Computed values

Calculations on trigonal Sc5Hf3Hg3B12N (space group P3m1) with r2SCAN yield a volume of 12 Å³/atom.
With RPBE, we obtain for a (001)-oriented surface of orthorhombic Cs3InO3 (space group Cmce) (remark: relaxed again to a c axis 14% longer than its try's) an adsorption energy of H by RPBE of -0.41 eV.
Calculations on monoclinic Cs3K(SO4)Te (space group P21/m) with HSE06 yield an energy of formation of -1.7 eV/atom.
With r²SCAN+rVV10, we obtain for trigonal K4Ba5Pt4Zn4C12 (space group P-3m1) (non-spin-polarized) a volume of 23 Å³/atom.
Calculations on monoclinic BaSnS2 (space group P21/c) with r2SCAN yield a theoretical band gap of 2.0 eV. In experiments on BaSnS2 (P21/c), the band gap is 2.4 eV (monoclinic).
With r²SCAN+rVV10, we obtain for tetragonal BaLa2ZnSe5 (space group I4/mcm) a shear modulus of 30 GPa and a Young's modulus of 76 GPa.
Calculations on Ta5S8 (space group C2/m) with r²SCAN+rVV10 yield a barrier to sliding of 1.95 meV/Å² and a barrier to sliding, at the harder gap if there are two of 1.95 meV/Å².
Calculations on rhombohedral Cs4MgCl6 (space group R-3c) with HSE06 yield a theoretical band gap of 6.1 eV.
With HSE06, we obtain for trigonal AlSiO3 (space group P-31m) a theoretical least direct gap of 7.20 eV.
Calculations on triclinic Ag5Cd3MnAlGe2Te6Se6 (space group P1) with r²SCAN+rVV10 yield a volume of 28 Å³/atom.
Calculations on triclinic GdGe39AsSe32S7 (space group P1) with r2SCAN yield a volume of 25 Å³/atom.
With r2SCAN, we obtain for a (10-17)-oriented surface of hexagonal ordered Sn0.5Ge0.5Te0.5S0.5 (space group P63mc) (remark: may be polar) a surface energy of 0.3 J/m2.
Calculations on a (001)-oriented surface of tetragonal CsMgAs (space group P4/nmm) with r²SCAN+rVV10 yield a semilocal ionisation energy of 1.57 eV and a semilocal electron affinity of 0.09 eV.
With HSEsol, we obtain for triclinic Zn8Ga4TaSb3N16 (space group P1) a theoretical band gap of 2.5 eV.
With r²SCAN+rVV10, we obtain for hexagonal LiSrAs (space group P-6m2) a theoretical band gap of 1.0 eV.
Calculations on cubic Ca16Pt7 (space group Fm-3m) (element: Pt) with r2SCAN yield a surface energy of the lowest termination of the easiest face of 0.52 J/m², a work function of the lowest termination of the easiest face of 2.72 eV and a share of Pt in the easiest face as seen from above of 23 %.